First-principles data

Task: estimate the GGA-PBEsol result for Sc2GeS4 (C2/m).
Answer: harmonic average of the effective mass of holes over crystal directions 0.659 m_e